## ZB ZnO containing yttrium dopants on 12.5% of cation sites and compensating cation vacancies at a site fraction of 6.25%, stress-free, one quasi-random Zn39Y6O48 cell
r2SCAN+rVV10 results
mean Bader charge of Zn: 1.27 e
mean Bader charge of Y: 2.20 e
mean Bader charge of O: -1.31 e

## wurtzite ZnO with Cd on 8.33% of the cation sites, (0001) film at +1% biaxial strain, one quasi-random Zn44Cd4O48 cell
r2SCAN+rVV10 results
mean Bader charge of Zn: 1.29 e
mean Bader charge of Cd: 1.21 e
mean Bader charge of O: -1.28 e